We ran rev-vdW-DF2 on the reaction cyclo[CH(SiH2)CHCHCHCH]* → (Cp)* + SiH2* on Co/Si-terminated CoSi2(110) and found that its Si–C distance in the transition state, breaking bond is 2.42 Å, its rigid-slab imaginary frequency at the first-order saddle point, given as a positive number is 172 1/cm, its net QTAIM charge on the adsorbate in the transition state is -0.41 e and its ZPE correction to E_a,fwd is -0.05 eV.